First-principles data

formula; space group; functional; result
Mg3Ir3Si8; F-43m; r²SCAN; "electrons per atom (filled shells, Ir 5d) 8.2; band centre from the Fermi level (filled shells, Ir 5d) -3.57 eV; electrons per atom (filled shells, Si 3p) 2.9; band centre from the Fermi level (filled shells, Si 3p) -4.03 eV"
AcWN3; R3c; r²SCAN; "electrons per atom (filled shells, Ac 6d) 1.1; band centre from the valence band top (filled shells, Ac 6d) -3.28 eV; electrons per atom (filled shells, Ac 5f) 0.4; band centre from the valence band top (filled shells, Ac 5f) -2.59 eV; electrons per atom (filled shells, W 5d) 3.4; band centre from the valence band top (filled shells, W 5d) -4.33 eV"
ScVCo2Sb2; Pmn21; r²SCAN; "electrons per atom (filled shells, Sc 3d) 2.0; band centre from the valence band top (filled shells, Sc 3d) -1.84 eV; electrons per atom (filled shells, V 3d) 3.9; band centre from the valence band top (filled shells, V 3d) -1.68 eV; electrons per atom (filled shells, Co 3d) 8.1; band centre from the valence band top (filled shells, Co 3d) -1.51 eV"
C4H8MgN2O8S; P-1; r2SCAN+rVV10; "electrons per atom (filled shells, O 2p) 4.9; band centre from the valence band top (filled shells, O 2p) -3.14 eV; electrons per atom (filled shells, S 3p) 3.2; band centre from the valence band top (filled shells, S 3p) -3.35 eV"
CaS6Ta3; P63/mcm; r²SCAN; "electrons per atom (filled shells, Ta 5d) 3.9; electrons per atom (filled shells, S 3p) 4.6; band centre from the Fermi level (filled shells, S 3p) -3.88 eV"
Y6C3Te; P21/m; r²SCAN; "electrons per atom (filled shells, Y 4d) 1.9; electrons per atom (filled shells, C 2p) 3.4; band centre from the Fermi level (filled shells, C 2p) -2.06 eV; electrons per atom (filled shells, Te 5s) 1.7; band centre from the Fermi level (filled shells, Te 5s) -12.37 eV; electrons per atom (filled shells, Te 5p) 4.5"
CaGe4NaRh4; P4/mmm; r²SCAN; "electrons per atom (filled shells, Rh 4d) 8.4; band centre from the Fermi level (filled shells, Rh 4d) -2.87 eV; electrons per atom (filled shells, Ge 4s) 1.5; band centre from the Fermi level (filled shells, Ge 4s) -9.15 eV; electrons per atom (filled shells, Ge 4p) 2.9; band centre from the Fermi level (filled shells, Ge 4p) -3.59 eV"
Dy2HoO6Rb3; C2/m; r²SCAN; "electrons per atom (filled shells, Rb 4p) 5.9; band centre from the valence band top (filled shells, Rb 4p) -9.99 eV; electrons per atom (filled shells, Dy 5d) 1.3; band centre from the valence band top (filled shells, Dy 5d) -1.62 eV; electrons per atom (filled shells, Ho 5d) 1.3; band centre from the valence band top (filled shells, Ho 5d) -1.61 eV"
IrLa3Pd; P-1; r²SCAN; "electrons per atom (filled shells, La 5d) 2.1; band centre from the Fermi level (filled shells, La 5d) -1.99 eV; electrons per atom (filled shells, La 4f) 0.2; band centre from the Fermi level (filled shells, La 4f) -2.12 eV; electrons per atom (filled shells, Ir 5d) 7.9; band centre from the Fermi level (filled shells, Ir 5d) -2.73 eV"
AlSn3Zr12; P4/mmm; r²SCAN; "electrons per atom (filled shells, Zr 4d) 3.1; band centre from the Fermi level (filled shells, Zr 4d) -1.61 eV; electrons per atom (filled shells, Al 3p) 2.4; band centre from the Fermi level (filled shells, Al 3p) -2.32 eV; electrons per atom (filled shells, Sn 5s) 1.3; band centre from the Fermi level (filled shells, Sn 5s) -8.25 eV"
Nd(HSeO3)(SeO3)·2H2O; P212121; r2SCAN+rVV10; "electrons per atom (filled shells, Nd 5d) 1.1; band centre from the valence band top (filled shells, Nd 5d) -2.99 eV; electrons per atom (filled shells, H 1s) 0.4; band centre from the valence band top (filled shells, H 1s) -6.27 eV; electrons per atom (filled shells, Se 4p) 2.1; band centre from the valence band top (filled shells, Se 4p) -4.41 eV"
BaVN3; P21/m; r²SCAN; "electrons per atom (filled shells, Ba 5p) 5.9; band centre from the Fermi level (filled shells, Ba 5p) -13.46 eV; electrons per atom (filled shells, V 3d) 3.4; band centre from the Fermi level (filled shells, V 3d) -3.90 eV; electrons per atom (filled shells, N 2p) 3.9; band centre from the Fermi level (filled shells, N 2p) -4.77 eV"
Cr3O13P3Sr; P21/m; r2SCAN+U; "electrons per atom (filled shells, Cr 3d) 4.0; band centre from the valence band top (filled shells, Cr 3d) -3.10 eV; electrons per atom (filled shells, P 3p) 1.0; band centre from the valence band top (filled shells, P 3p) -6.96 eV; electrons per atom (filled shells, O 2p) 5.0; band centre from the valence band top (filled shells, O 2p) -4.63 eV"
B2TiV2; P4/mbm; r²SCAN; "electrons per atom (filled shells, Ti 3d) 2.9; band centre from the Fermi level (filled shells, Ti 3d) -1.60 eV; electrons per atom (filled shells, V 3d) 3.9; band centre from the Fermi level (filled shells, V 3d) -1.74 eV; electrons per atom (filled shells, B 2p) 2.7; band centre from the Fermi level (filled shells, B 2p) -3.31 eV"
perovskite FeMn2O6Sb; -; r2SCAN+U; "electrons per atom (filled shells, Mn 3d) 5.2; band centre from the valence band top (filled shells, Mn 3d) -2.22 eV; electrons per atom (filled shells, Fe 3d) 5.6; band centre from the valence band top (filled shells, Fe 3d) -6.39 eV; electrons per atom (filled shells, Sb 5s) 0.7; band centre from the valence band top (filled shells, Sb 5s) -8.98 eV"
IrF3 (iridium trifluoride); R-3c; r²SCAN; "electrons per atom (filled shells, Ir 5d) 6.9; band centre from the valence band top (filled shells, Ir 5d) -2.32 eV; electrons per atom (filled shells, F 2p) 5.5; band centre from the valence band top (filled shells, F 2p) -6.08 eV"